Calculated properties

* Ni at the (11-23)[1-100] symmetric tilt grain boundary in hcp Ru, number of solute atoms per unit GB area = 1.21 nm⁻²: RPBE (remark: the same calculation in r2SCAN missed its lab check) segregation energy at the most stable site, relative to the most stable site in bulk Ru (negative = bound) -0.36 eV